First-principles data

Formula	Functional	Remark	Result
*AlH3I → *AlH2I + *H on Al3Ti(110) (Al-terminated)	rev-vdW-DF2	-	Al-H bond length in the transition state (breaking bond) 2.10 angstrom; modulus of the imaginary harmonic frequency of the transition structure on a rigid slab 210 cm^-1; net QTAIM charge on the adsorbate in the transition state -1.63 e; zero-point energy correction to the forward activation energy -0.06 eV
the reaction AlH2(Cp)* → AlH(Cp)* + H* on Al-terminated RuAl(100)	rev-vdW-DF2	the saddle has no imaginary mode on a rigid slab	Al-H bond length in the transition state (breaking bond) 3.39 angstrom; net QTAIM charge on the adsorbate in the transition state -0.60 e; zero-point energy correction to the forward activation energy -0.08 eV
the reaction AlH(CH2CHCH2)* → Al(CH2CHCH2)* + H* on Al/Ir-terminated IrAl(110)	rev-vdW-DF2	-	Al-H bond length in the transition state (breaking bond) 2.87 angstrom; modulus of the imaginary harmonic frequency of the transition structure on a rigid slab 339 cm^-1; net QTAIM charge on the adsorbate in the transition state 0.76 e; zero-point energy correction to the forward activation energy -0.05 eV
reaction AlH2(Cp)* → AlH(Cp)* + H* on Al-terminated γ-TiAl(110)	rev-vdW-DF2	the saddle has no imaginary mode on a rigid slab; the path may not begin at the reactant's pose	Al-H bond length in the transition state (breaking bond) 1.97 angstrom; net QTAIM charge on the adsorbate in the transition state -1.43 e; zero-point energy correction to the forward activation energy -0.06 eV